- tetragonal Ni2RuZnN (space group P4/mmm): DFT-r2SCAN enthalpy of formation -0.08 eV/atom
- triclinic C20H14ClN (space group P-1): r2SCAN+rVV10 electron occupation of the 3p subshell per chlorine atom 5.1, DOS-weighted average of E − E_VBM over occupied Cl 3p states -3.34 eV
- Tl3Ho2ScSe6 (space group C2/m): r2SCAN+rVV10 nearest-neighbour bond length d(Sc–Se) 2.74 angstrom, nearest-neighbour bond length d(Ho–Se) 2.83 angstrom, nearest-neighbour bond length d(Tl–Se) 3.25 angstrom
- CaScRh (space group P4/nmm): DFT-r2SCAN EFG tensor eigenvalue Vzz for Ca 0.07 ×10²¹ V/m², asymmetry parameter η of the Ca EFG tensor 0.00, Ca NQCC (absolute value) 0.073 MHz, frequency of the uppermost Ca NQR line 0.016 MHz, EFG tensor eigenvalue Vzz for Sc 0.78 ×10²¹ V/m², asymmetry parameter η of the Sc EFG tensor 0.00
- monoclinic TlHSeO4 (space group P21/m): DFT-r2SCAN splitting of the top two valence bands 0.00 eV
- CaPd2SnSb (space group P4/nmm): DFT-r2SCAN DOS at EF 0.48 per eV per atom
- orthorhombic HgC4N2H4Cl2 (space group Imma): r2SCAN+rVV10 enthalpy of formation -0.13 eV/atom
- monoclinic KCeNbO5 (space group C2/c): DFT-r2SCAN energy above the convex hull 115 meV/atom, cohesive energy Ec 6.20 eV/atom, ρ_calc 4.12 g/cm³
- monoclinic Sc5TaN6 (space group C2/m): DFT-r2SCAN elastic constant C11 478 GPa, elastic constant C12 113 GPa, elastic constant C13 114 GPa, elastic constant C22 480 GPa, elastic constant C23 114 GPa, elastic constant C33 477 GPa
- Ba4Zn2Ga3 (space group C2/m): DFT-r2SCAN volume 31.3 Å³ per atom
- tetragonal TbCo4B4 (space group P42/nmc): DFT-r2SCAN (remark: 4f moments left out) volume scaling exponent of the magnetic moment 2.44, bulk modulus 234 GPa
- C13H13NO2 (space group P21): r2SCAN+rVV10 electron effective mass 2.10 m_e
- rhombohedral LaNiIr2 (space group R-3m): DFT-r2SCAN resistivity × MFP, worst axis 23.0 ×10⁻¹⁶ Ω m²
- orthorhombic La2Mg4RhPt (space group Amm2): DFT-r2SCAN elastic constant C11 81.0 GPa, elastic constant C12 58.3 GPa, elastic constant C13 37.6 GPa, elastic constant C22 72.7 GPa, elastic constant C23 43.5 GPa, elastic constant C33 114 GPa
- orthorhombic Ba2VS3F2 (space group Pnma): DFT-HSE06 calculated lowest direct bandgap 2.27 eV
- tetragonal CeMn2Si2 (space group I4/mmm): DFT-r2SCAN imaginary part of the interband dielectric function at 0.5 eV 19, imaginary part of the interband dielectric function at 0.75 eV 25, imaginary part of the interband dielectric function at 1 eV 20, imaginary part of the interband dielectric function at 1.25 eV 20, imaginary part of the interband dielectric function at 1.5 eV 18, imaginary part of the interband dielectric function at 2 eV 21
- NaNpO4 (space group Cmmm): DFT-r2SCAN mean net atomic charge of Na from Bader analysis 0.90 e, mean net atomic charge of Np from Bader analysis 2.94 e, mean net atomic charge of O from Bader analysis -0.96 e
- monoclinic copper uranate (CuUO4) (space group P21/c): r2SCAN+U volume 13.1 Å³ per atom
- Y6Ge2BiSe3 (space group C2/m): r2SCAN+rVV10 Y 4d partial density of states at the Fermi level per eV per Y atom 0.30, Ge 4s partial density of states at the Fermi level per eV per Ge atom 0.001, Ge 4p partial density of states at the Fermi level per eV per Ge atom 0.076, Bi 6s partial density of states at the Fermi level per eV per Bi atom 0.001, Bi 6p partial density of states at the Fermi level per eV per Bi atom 0.083, Se 4p partial density of states at the Fermi level per eV per Se atom 0.038
- tetragonal Ti2Ni2In (space group P42/mnm): DFT-r2SCAN electron occupation of the 5p subshell per indium atom 2.7, mean energy of the filled indium 5p states measured from the Fermi level -3.14 eV
- Rb2U2HfTe6 (space group C2/m): DFT-HSE06 calculated energy band gap 0.56 eV
- tetragonal Ba4Zn3Bi8 (space group P-4m2): r2SCAN+rVV10 unscreened intraband plasma energy 4.19 eV, minimum unscreened plasma energy over polarizations 0.50 eV, energy of the lowest plasmon mode 11.41 eV, solar absorptance of an opaque sample 49 %, light transmittance τv of a 10 nm layer 45 %, spectral width of the indefinite-permittivity range 0.87 eV
- rhombohedral MnPd2Sn4 (space group R-3m): DFT-r2SCAN enthalpy of formation -0.30 eV/atom
- monoclinic CsKC4N6 (space group C2/c): DFT-r2SCAN mean net atomic charge of Cs from Bader analysis 0.91 e, mean net atomic charge of K from Bader analysis 0.89 e, mean net atomic charge of C from Bader analysis 1.73 e, mean net atomic charge of N from Bader analysis -1.45 e
- cubic ZrFe4Cu (space group F-43m): DFT-r2SCAN imaginary part of the interband dielectric function at 3 eV 14, imaginary part of the interband dielectric function at 5 eV 8.3
- La8SnBi5 (space group I-4): r2SCAN+rVV10 elastic constant C11 104 GPa, elastic constant C12 28.2 GPa, elastic constant C13 28.3 GPa, elastic constant C33 102 GPa, elastic constant C44 22.3 GPa, elastic constant C66 22.8 GPa
- hexagonal Ti4AlC2Se (space group P-6m2): DFT-r2SCAN EFG tensor eigenvalue Vzz for Se 6.69 ×10²¹ V/m², asymmetry parameter η of the Se EFG tensor 0.00
- ZrB12H12 (space group C2/c): DFT-HSE06 magnitude of the largest Zr magnetic moment within atomic spheres 0.72 μB
- KNa5Se3 (space group Cmcm): r2SCAN+rVV10 energy above the convex hull 56 meV/atom, cohesive energy Ec 2.85 eV/atom, ρ_calc 2.71 g/cm³
- Ba2Sn(OH)8 (space group P21/c): DFT-HSE06 calculated energy band gap 5.64 eV
- orthorhombic Y2HfCo (space group Pnma): DFT-r2SCAN reflectance at a wavelength of 450 nm 52 %, reflectance at a wavelength of 550 nm 52 %, reflectance at a wavelength of 633 nm 54 %, reflectance at a wavelength of 650 nm 54 %
- orthorhombic Bi2GeO5 (space group Pnma): DFT-HSE06 calculated energy band gap 3.62 eV; vs measured: Bi2GeO5 (orthorhombic, Cmc21): optical gap = 3.35 eV (powder, nanostructure, from absorption edge near 370 nm, nanosheet microflowers, UV-vis diffuse reflectance)